Simulation summary

| formula | symmetry | system | observed | method | remark | result |
|---|---|---|---|---|---|---|
| AlMg2SbO6 | R3, rhombohedral | - | - | HSE06 | - | mean electron mass 0.40 m_e |
| Ba2InTe4 | P2_1/m, monoclinic | neutral In monovacancy (VIn), 28-atom supercell, referenced to the pure elements | - | HSE06 | doubtful: it includes the strain energy of another functional's geometry | defect formation energy 3.23 eV |
| CaZn(101) | Pm-3m, cubic | 10.2 Å thick | - | SevenNet-0 (machine-learned potential) | - | surface energy 0.49 J/m2 |
| Li8Pb3 | C2/m | - | - | HSE06 | - | density of states within about 0.4 eV of the Fermi level 0.196 states/eV per atom |
| YbH2O2Cl(010) | P2_1/m, monoclinic | 3.5 Å thick | - | HSE06 | doubtful: it includes the strain energy of another functional's geometry | surface energy 0.22 J/m2 |
| BaLa2Zn3 | P4/mmm, tetragonal | - | - | r2SCAN+SOC | - | density of states within about 0.2 eV of the Fermi level 0.782 states/eV per atom |
| BaSrCrNbO6 | F-43m | - | - | DD-r2SCANH | not the ground state | net moment 0.30 μB/atom |
| GaP(001) | P4_2/mnm, tetragonal | 7.7 Å thick | GaP (zinc-blende, F-43m): surface energy 1.9 J/m² ((110) face) | PET-OMat-S (machine-learned potential) | - | surface energy 0.67 J/m2 |
| AgBiW2O8 | I-4, tetragonal | neutral interstitial Li (Li_i), 24-atom supercell, referenced to the pure elements | - | r2SCAN-L | doubtful: it includes the strain energy of another functional's geometry | defect formation energy -0.61 eV |
| Zr5S2 | P-1, triclinic | - | - | r²SCAN | - | density of states within about 0.4 eV of the Fermi level 0.645 states/eV per atom |
| Li4HF3 | Pm-3m, cubic | O substituting for F (OF), on 1 of 12 sublattice sites | - | PBEsol | - | net spin moment of the cell 1 μB; largest spin moment on one atom 0.380 μB |
| Zr2PtPdAl2 | Amm2, orthorhombic | - | - | r²SCAN | - | volume 17.2 Å³/atom |
| HfZrPtSe6 | Cm, monoclinic | Cr substituting for Pt (CrPt), 16.7% Cr doping | - | r²SCAN | doubtful: the moment doesn't fit the electron count, so bands are partly filled on this k-mesh | net spin moment of the cell 2.92 μB; largest spin moment on one atom 2.939 μB |
| CoPd4 | C2/m | - | - | r2SCAN+rVV10 | - | spin polarisation near the Fermi level -44.32 %; largest spin moment on one atom 2.241 μB |
| CrSeI | P21/m | sheet, 1 layer | - | rVV10 | - | energy of formation -0.51 eV/atom |
| ZrGe2N4 | Cc, monoclinic | In substituting for Zr (InZr), 16.7% In doping | - | r2SCAN+D3(BJ) | - | theoretical gap between filled and empty levels 0.589 eV |